Q: What does DFT (r2SCAN) give for the (110) surface of Sc2PtSn [P4/mmm] (9.3 Å film)?
A: The calculated band gap is 0.0 eV.

Q: What does DFT (LDA) give for As3Se2 [C2/m]?
A: The calculated band gap is 0.0 eV.
In experiments on As3Se2 (amorphous), the optical gap is 1.85 eV (film, unimplanted, optical absorption).